When amorphous ZrO2 with a crystalline Nb3Hf metal gate is calculated with DFT (r2SCAN) (remark: a learned potential made the glass), the workfunction of the detached gate metal is 4.278 eV and the rigid work of separation is 3.611 J/m².
When amorphous HfO2 with a crystalline W3Ti metal gate, with 7 O/nm² at the interface is calculated with DFT (r2SCAN) (remark: a learned potential made the glass), the workfunction of the detached gate metal is 5.376 eV and the rigid work of separation is 2.679 J/m².